isolated Cl adatom on clean β-Si3N4(0001) / r2SCAN+rVV10 (remark: a lower site may have been missed; the adatom is metastable, as it's lower once it enters or rearranges the surface; the surface is metastable, as it has a lower form) / distance to the nearest Si atom (at its lowest site) 2.02 Å / height above the clean surface's outermost atom (at its lowest site) 1.59 Å / Bader charge (at its lowest site) -0.77 e / magnitude of its Hirshfeld spin moment (at its lowest site) 0.01 μB
single S adatom on bare CoSi2(111), ending in a Si-Co-Si trilayer / r2SCAN+rVV10 / distance to the nearest Si atom (at the easiest hop's saddle) 2.05 Å / height above the clean surface's outermost atom (at the easiest hop's saddle) 1.44 Å / Bader charge (at the easiest hop's saddle) -0.97 e / magnitude of its Hirshfeld spin moment (at the easiest hop's saddle) 0.00 μB